DFT results

p(2×2)-reconstructed clean Si(100) with buckled dimers, one impact of a neutral 15 eV Ar atom, incident along the normal, aimed at a point 0.1 Å from the middle of the widest gap between the top atoms, on a line that passes 2.00 Å from Si 1.4 Å below the top and 0.10 Å from Si 2.7 Å below the top, slab at 0 K, at the moment of the greatest force on the projectile by RPBE on r2SCAN geometries (remark: not checked against measurements; one trajectory, not a mean) → system potential energy measured from that of the unperturbed target and the free projectile 9.72 eV